formula & symmetry & functional & cell volume per atom [A^3/atom] \\
\hline
NbMoCSi & P3m1, #156 & MACE-MPA-0 (machine-learned potential) & 13.0 \\